Calculated properties

## ScGaAl2O6 (R32), R32 order with 25% unlike pairs
DFT-PBEsol results
heat of formation: -2.92 eV/atom